formula; system; functional; remark; result
amorphous Ga-Zn oxide (Ga:Zn = 5:1); "O atom (neighbours Ga at 1.86 Å (which has 4 O), Ga at 1.89 Å (4 O), Ga at 1.98 Å (4 O); 1.81 Å from the defect) at an O vacancy (charge +2; the missing O was bonded to 3 Ga; nearest metals Ga at 1.8 Å, Ga at 2.4 Å, Ga at 2.6 Å, Ga at 2.9 Å and Ga at 3.3 Å)"; r²SCAN with half a core hole; "such values missed their lab check; a learned potential made the glass; includes a lasting rearrangement of the glass"; "E_onset(with defect) − E_onset(without defect) for the same atom's O K-edge absorption -0.22 eV; O K-edge NEXAFS centroid shift referenced to the same atom without the defect -0.51 eV"
reactant complex of the gas-phase ligand exchange BHCl2 + BH3 → BH2Cl + BH2Cl; singlet; ωB97X-D3(BJ); -; "B-Cl bond length (bond that breaks during the reaction) 1.77 Å; Mayer bond order of the B–Cl bond broken in the reaction 1.29; B-H bond length (bond that breaks during the reaction) 1.30 Å; Mayer bond order of the B–H bond broken in the reaction 0.49; d(B–H) for the bond formed by the reaction 1.35 Å; Mayer bond order for the boron–hydrogen bond established in the course of the reaction 0.45"
Si dangling bond (backed by two O and one Si) with added F near the interface of SiO2 on Si(001) (model 2); 0.9 Å into the amorphous SiO2 from interface 1; DFT-HSE06; "one site in one model; a nearby site is lower; a lower state of another sort isn't counted; the site was built around H, so may be tight; a lower structure may be missing; not checked against measurements"; binding energy with respect to atomic F (positive = exothermic binding), q = 0 → 0 6.40 eV
gas-phase reaction GeH4 + (CH3)2NNH2 → GeH3NHN(CH3)2 + H2; -; transition-state theory with Eckart tunneling on PW6B95-D3(BJ)//ωB97X-D3(BJ); the same calculation in ωB97M-V missed its lab check on rates; "log₁₀[k_∞(100 °C)/(cm³ molec⁻¹ s⁻¹)] -41.5; log₁₀[k_∞(200 °C)/(cm³ molec⁻¹ s⁻¹)] -35.6; log₁₀[k_∞(300 °C)/(cm³ molec⁻¹ s⁻¹)] -31.8; log₁₀[k_∞(400 °C)/(cm³ molec⁻¹ s⁻¹)] -29.0"